| Crystal | Symmetry | Method | Remark | Result |
|---|---|---|---|---|
| ordered Mg<sub>0.25</sub>Cd<sub>0.75</sub>S<sub>0.25</sub>Se<sub>0.75</sub> | R3m | r2SCAN | - | lowest zone-center optical phonon frequency (negative if imaginary) 29.14 cm^-1 |
| Zn5S2Te3 | Imm2 | N12 | - | E<sub>f</sub> -0.5 eV per atom |
| CdZnSi2P4 | I-4 | AM05 | - | V/N 20 Å³ per atom |
| beryllium mercury zinc sulfide BeHgZn₂S₄ | I4̄2m | PBEsol | without LO-TO splitting | highest Γ-point phonon frequency 550 cm^-1 |